DFT results

compound	space group	method	remark	Pugh's ductility index (B/G)	P-wave velocity VP [km s⁻¹]	shear wave velocity [km s⁻¹]	Debye velocity [km s⁻¹]	characteristic Debye temperature Θ [K]	lower limit of lattice thermal conductivity [W m⁻¹ K⁻¹]
Pt2Ag3	R-3m	r²SCAN	metallic, and in good metals electrons carry most of the heat	3.11	4.01	1.90	2.14	252	0.68